bare tetragonal SrTiO3(001), TiO2-ended, ordered monolayer of the phosphonic acid C12H27O3P (R-PO(OH)2 → RPO3H* + H*, R = dodecyl, H* on a surface anion), 4.95 molecules per nm², 3 per cell
functional: rev-vdW-DF2
remark: a proton has passed between the heads, so the equation gives their average form
number of gauche bonds in the tails: 0 per cell
mean number of bonds to the surface: 1.33 per molecule
mean bond length from the molecule's O to the surface's Ti: 1.98 Å

clean Ni(111) single-crystal surface, ordered monolayer of the amine C8H19N (R-NH2 → RNH2*, R = octyl), 3.85 molecules per nm², 1 per cell
functional: rev-vdW-DF2
number of gauche bonds in the tails: 0 per cell
mean number of bonds to the surface: 1 per molecule
bond length from the molecule's N to the surface's Ni: 2.05 Å

clean Co(0001) single-crystal surface, ordered monolayer of the phosphonic acid C11H26NO3P (R-PO(OH)2 → RPO3H* + ½ H2, R = 11-aminoundecyl), 4.76 molecules per nm², 1 per cell
functional: rev-vdW-DF2
number of gauche bonds in the tails: 0 per cell
mean number of bonds to the surface: 2 per molecule
mean bond length from the molecule's O to the surface's Co: 2.04 Å

clean Pt(111) single-crystal surface, ordered monolayer of the sulfonic acid C8H18O3S (R-SO3H → RSO3* + ½ H2, R = octyl), 3.75 molecules per nm², 1 per cell
functional: rev-vdW-DF2
number of gauche bonds in the tails: 0 per cell
mean number of bonds to the surface: 2 per molecule
mean bond length from the molecule's O to the surface's Pt: 2.15 Å

unpassivated (110) face of rutile-structured TiO2, ordered monolayer of the carboxylic acid C12H22O2 (R-COOH → RCOO* + H*, R = undec-10-enyl, H* on a surface anion), 5.23 molecules per nm², 2 per cell
functional: rev-vdW-DF2
remark: sensitive to the slab's thickness; not every molecule is bonded to the surface; protons moved, so the layer isn't quite the equation's product
number of gauche bonds in the tails: 0 per cell
mean number of bonds to the surface: 1 per molecule
mean bond length from the molecule's O to the surface's Ti: 2.06 Å

bare α-Al2O3(1-102), ordered monolayer of the amine C10H6F17N (R-NH2 → RNH2*, R = 1H,1H,2H,2H-perfluorodecyl), 3.08 molecules per nm², 3 per cell
functional: rev-vdW-DF2
number of gauche bonds in the tails: 1 per cell
mean number of bonds to the surface: 1 per molecule
mean bond length from the molecule's N to the surface's Al: 2.02 Å

bare Ta(110), ordered monolayer of the carboxylic acid C9H18O2 (R-COOH → RCOO* + ½ H2, R = octyl), 3.72 molecules per nm², 2 per cell
functional: rev-vdW-DF2
remark: a carboxylate has bent over, and binds through its carbon too
number of gauche bonds in the tails: 0 per cell

bare (10-10)-oriented GaN surface, ordered monolayer of the alcohol C10H5F17O (R-OH → RO* + H*, R = 1H,1H,2H,2H-perfluorodecyl, H* on a surface anion), 2.43 molecules per nm², 2 per cell
functional: rev-vdW-DF2
number of gauche bonds in the tails: 1 per cell
mean number of bonds to the surface: 1 per molecule
mean bond length from the molecule's O to the surface's Ga: 1.84 Å

adsorbate-free wurtzite-structure ZnO(10-10), ordered monolayer of the phosphonic acid C6H6F9O3P (R-PO(OH)2 → RPO3H* + H*, R = 1H,1H,2H,2H-perfluorohexyl, H* on a surface anion), 2.39 molecules per nm², 2 per cell
functional: rev-vdW-DF2
number of gauche bonds in the tails: 0 per cell
mean number of bonds to the surface: 2 per molecule
mean bond length from the molecule's O to the surface's Zn: 1.96 Å

bare (10-10)-oriented AlN surface, ordered monolayer of the amine C10H6F17N (R-NH2 → RNH2*, R = 1H,1H,2H,2H-perfluorodecyl), 2.59 molecules per nm², 2 per cell
functional: rev-vdW-DF2
remark: protons moved, so the layer isn't quite the equation's product
number of gauche bonds in the tails: 1 per cell
mean number of bonds to the surface: 1.5 per molecule
mean bond length from the molecule's N to the surface's Al: 2.00 Å

clean Au(111) single-crystal surface, ordered monolayer of the thiol C11H24OS (R-SH → RS* + ½ H2, R = 11-hydroxyundecyl), 4.58 molecules per nm², 1 per cell
functional: rev-vdW-DF2
remark: without the metal adatoms that real thiolates bind; without the herringbone reconstruction
number of gauche bonds in the tails: 0 per cell
mean number of bonds to the surface: 2 per molecule
mean bond length from the molecule's S to the surface's Au: 2.49 Å

bare (100)-oriented TiN surface, ordered monolayer of the sulfonic acid C10H5F17O3S (R-SO3H → RSO3* + ½ H2, R = 1H,1H,2H,2H-perfluorodecyl), 2.8 molecules per nm², 1 per cell
functional: rev-vdW-DF2
number of gauche bonds in the tails: 0 per cell
mean number of bonds to the surface: 2 per molecule
mean bond length from the molecule's O to the surface's Ti: 2.13 Å

bare (110)-oriented NiAl surface, ordered monolayer of the amine C8H19N (R-NH2 → RNH2*, R = octyl), 4.33 molecules per nm², 1 per cell
functional: rev-vdW-DF2
number of gauche bonds in the tails: 0 per cell
mean number of bonds to the surface: 1 per molecule
bond length from the molecule's N to the surface's Al: 2.13 Å

bare (100)-oriented MgO surface, ordered monolayer of the sulfonic acid C12H26O3S (R-SO3H → RSO3* + H*, R = dodecyl, H* on a surface anion), 3.79 molecules per nm², 1 per cell
functional: rev-vdW-DF2
number of gauche bonds in the tails: 0 per cell
mean number of bonds to the surface: 2 per molecule
mean bond length from the molecule's O to the surface's Mg: 2.08 Å

bare Cu(110), ordered monolayer of the thiol C10H5F17S (R-SH → RS* + ½ H2, R = 1H,1H,2H,2H-perfluorodecyl), 2.79 molecules per nm², 1 per cell
functional: rev-vdW-DF2
remark: without the metal adatoms that real thiolates bind
number of gauche bonds in the tails: 0 per cell
mean number of bonds to the surface: 2 per molecule
mean bond length from the molecule's S to the surface's Cu: 2.25 Å

clean Al(111) single-crystal surface, ordered monolayer of the amine C8H19N (R-NH2 → RNH2*, R = octyl), 4.84 molecules per nm², 1 per cell
functional: rev-vdW-DF2
number of gauche bonds in the tails: 0 per cell
mean number of bonds to the surface: 1 per molecule
bond length from the molecule's N to the surface's Al: 2.15 Å

bare (100)-oriented ZrN surface, ordered monolayer of the thiol C4H10S (R-SH → RS* + ½ H2, R = butyl), 4.77 molecules per nm², 1 per cell
functional: rev-vdW-DF2
number of gauche bonds in the tails: 0 per cell
mean number of bonds to the surface: 2 per molecule
mean bond length from the molecule's S to the surface's Zr: 2.73 Å

bare Ti(0001), ordered monolayer of the phosphonic acid C10H6F17O3P (R-PO(OH)2 → RPO3H* + ½ H2, R = 1H,1H,2H,2H-perfluorodecyl), 2.25 molecules per nm², 1 per cell
functional: rev-vdW-DF2
remark: r2SCAN+rVV10's magnetism here may be an artefact; without spin, though the layer may be magnetic
number of gauche bonds in the tails: 0 per cell
mean number of bonds to the surface: 6 per molecule
mean bond length from the molecule's O to the surface's Ti: 2.26 Å

bare CoSi2(111), ending in a Si-Co-Si trilayer, ordered monolayer of the carboxylic acid C11H5F17O2 (R-COOH → RCOO* + ½ H2, R = 1H,1H,2H,2H-perfluorodecyl), 2.34 molecules per nm², 2 per cell
functional: rev-vdW-DF2
number of gauche bonds in the tails: 1 per cell
mean number of bonds to the surface: 2 per molecule
mean bond length from the molecule's O to the surface's Si: 1.80 Å
mean bond length from the molecule's O to the surface's Co: 2.04 Å